The reaction RuO4 → RuO4 (which only trades O with the surface, and is left with no bond to it) on amorphous SiO₂ functionalized with 4.1 Si-CH₃ groups per square nanometer (1.45 nm² cell, gas at 10 Pa) was studied in transition-state theory on ωB97M-V//r²SCAN+rVV10 (remark: r2SCAN+rVV10 missed its lab check on sticking probabilities; a lower path may exist; a lower, reacted state exists; its electronic state is in doubt; may include the release of crowding strain; one patch of a glass that a learned potential made; the saddle may be that of another motion; the slab may have a lower form; with estimated vibrations), where its log10 of the rate constant of the reaction from the adsorbed state in s⁻¹ (250 °C) equals -13.5.
The reaction N-H* + Hf(MeCp)2Me(OMe) → N-Hf(MeCp)2(OMe)* + CH4 (Hf(MeCp)2Me(OMe) = methoxo(methyl)bis(methylcyclopentadienyl)hafnium) on amorphous Si₃N₄, surface groups: 4.3 NH₂/nm² + 4.3 NH/nm² (1.16 nm² cell, gas at 10 Pa) was studied in transition-state theory on rev-vdW-DF2//r²SCAN+rVV10 (remark: this method missed its lab check on sticking probabilities; its edge-sharing tetrahedra may be unusually reactive; one patch of a glass that a learned potential made; the slab has a lower form; with estimated vibrations), where its log10 of the rate constant of the reaction from the adsorbed state in s⁻¹ (250 °C) equals 1.4.